DFT results

We ran a study of an altermagnet's splitting in HSE06 (with r2SCAN's k-mesh correction) on orthorhombic Mn2LaLiO6 (space group Pmc21) (remark: from a coarse k-mesh) and found that its HSE06 mean altermagnetic band splitting is 0.015 eV.